hydrogen bromide phase III was studied in LDA, where its theoretical energy gap equals 4.24 eV. BeZnGe2N4 (I-4) was studied in PBEsol (remark: doubtful: it relaxed to a cell whose proportions differ from the given one's by over 8%), where its theoretical energy gap equals 2.35 eV.